Computed values

Formula	Case	Functional	Remark	Overall barrier (largest rise from any state to a later one, desorption included) [eV]
bare β-Ga2O3(010)	etch step *Ga + *OH + HCl(g) → *Ga-Cl + H2O(g) (HCl turning OH into H2O; once the site has reacted with 1 HCl), 1.37 nm² cell	RPBE//r²SCAN+rVV10	not checked against measurements; a barrierless path may exist; a higher saddle may lie on the way; includes a rearrangement after desorption; the surface is metastable, as it has a lower form	0.71
fluorinated w-ZnO(10-10) (11.9 F/nm²)	ligand transfer F* + BF2Cl → Cl* + BF3, which hands Cl to a top Zn atom (originally bonded to 4 F and 1 O), lateral cell area of 1.34 nm²	ωB97M-V//r²SCAN+rVV10	r2SCAN+rVV10 missed its lab check on barriers; no saddle was found; the barrier from the intact adsorbed state is unknown; the surface is metastable, as it has a lower form	0.86